TiNbMoCu (Pmmm), periodic 2/2 multilayer
functional: PET-OMat-S (machine-learned potential)
formation energy: -0.1 eV per atom

Ti2Cu3Ag3 (Pmm2), 1 + 1 superlattice
functional: AM05
remark: doubtful: it includes the strain energy of another functional's geometry
formation energy: 0.0 eV per atom

Nb$_{6}$InSn (P$\bar{4}$m2), periodic 2/2 multilayer
functional: PBEsol
formation energy: -0.1 eV per atom

ScInTeSe (Pm), periodic 1/1 multilayer
functional: r2SCAN
remark: doubtful: it includes the strain energy of another functional's geometry
formation energy: -1.2 eV per atom